DFT results

According to r2SCAN, NpSn<sub>3</sub> [Pm-3m] has a colour CIELAB (L*) of 86, a colour CIELAB (a*) of -1, a colour CIELAB (b*) of 4 and a colour CIELAB (C*) of 4.
According to r2SCAN, Ag2Au2Ga [Cmcm] has a volume of 17.8 Å³/atom.
At the r2SCAN level, SrAu<sub>2</sub>Al [Pnma] shows an interband ε2 (3 eV) of 6.0 and an interband ε2 (5 eV) of 4.4.
At the r2SCAN+rVV10 shifted to the HSE06 gap level, Rb2BaPaSe4 [P2/m] shows a refractive index at long wavelengths of 2.09, an electronic permittivity of 4.37, a refractive index at 589 nm of 2.18, a birefringence at long wavelengths of 0.117, a birefringence at 589 nm of 0.149 and an onset of direct absorption at 1 per μm of 2.72 eV.